Simulation summary

[GGA-PBE] ordered HgSe₀.₅Te₀.₅ (space group #156), (112̄0) facet, 4.6 Å thick film: E_surf = 0.1 J m⁻²
[GGA-PBEsol] barium sodium sulfide (BaNa₂S₂) (space group #164), neutral point defect Va_{Na}, supercell of 30 atoms (remark: doubtful): total magnetization of the cell = 0.301 μ_B, highest spin moment of any atom = 0.021 μ_B
[MACE-MPA-0+D3(BJ) (machine-learned potential)] ordered Ba₃Si₀.₅Ge₀.₅O₅ (space group #121), neutral point defect Va_{O} (next to 1 Si), pure-element reservoirs, 36-atom supercell: E_form = 6.1 eV
[GGA-PBE] CaLi2 (space group I4/mmm), (100) surface, 9.5 Å film: WF = 3.0 eV